DFT results

MoS4W [P-6m2, No. 187], +0.75% biaxial strain in the (0001) plane by optB88-vdW → energy relative to the unstrained cell 1.724 meV/atom, mean in-plane stress, positive in tension 1.976 GPa
CsSnBr2I [Amm2], -2% uniaxial strain along [001] by PET-MAD-S 1.6 (machine-learned potential) → energy relative to the unstrained cell 1.275 meV/atom, uniaxial stress, positive in tension -0.490 GPa